Computed values

La4N3F3 in No. 10 (-3% biaxial strain in the (001) plane) was studied in PBE, where its longest La bond length in the first coordination shell equals 2.953 Å and its εzz (z normal to the (001) plane) equals 4.126 %.

Within PBEsol, Ag3LiH4F8 in No. 166 (at 1.5 GPa) is found to have a unit-cell parameter a of 6.973 Å, a cell length c of 13.63 Å, a ρ of 4.225 g/cc, a nearest-neighbor distance averaged over all atoms of 1.420 Å, a d_min(H–first shell) of 1.125 Å and a longest H bond length in the first coordination shell of 1.147 Å.

Al4AsSb3 in Cmmm (at 2 GPa) was studied in PBEsol, where its volume per atom equals 20.1 Å^3/atom.

Ga5AlN3Sb3 in Pm (-1% biaxial strain in the (010) plane) was studied in PBE, where its calculated bandgap equals 0.00 eV.

ordered Si0.125Ge0.875 in No. 25 (+1% biaxial strain in the (001) plane, other dimensions held) was studied in Tersoff (force field), where its elastic strain energy equals 2.666 meV per atom and its mean in-plane stress σ∥ (positive = tensile) equals 1.879 GPa.

Ta3Si3C5 in Cm (+3% biaxial strain in the (001) plane) was studied in MS2, where its average DOS within approximately ±0.4 eV of the Fermi level equals 0.216 states/eV per atom.

Within SevenNet-l3i5 (machine-learned potential), RuWGeSi3 in No. 99 is found to have a wavenumber of the lowest-lying optical phonon at the Brillouin zone centre (negative if imaginary) of 104.1 1/cm.

Within PET-OMAD-S (machine-learned potential), C40 MoSi2 (+3.6% biaxial strain in the (0001) plane, other dimensions held) is found to have an elastic strain energy of 44.33 meV per atom and a mean in-plane stress σ∥ (positive = tensile) of 13.60 GPa.

Within r²SCAN, ZnCd5O6 in No. 10 is found to have a mean distance d_avg of the 6 nearest atoms from the Cd site of 2.351 Å.

V6Na2O13 in No. 12 was studied in r²SCAN, where its max. atomic spin moment ms equals 1.320 μB.

Within PBE+D3(BJ), ordered InTe0.5Se0.5 in No. 160 is found to have a Voigt–Reuss–Hill shear modulus of 14.35 GPa, a VRH Young's modulus of 36.16 GPa, a c11 of 56.91 GPa, a c12 of 17.61 GPa, a c13 of 12.85 GPa and a c33 of 33.98 GPa.

Within r²SCAN, HgZn2SeTe2 in No. 119 is found to have a volume per atom of 28.5 Å^3/atom.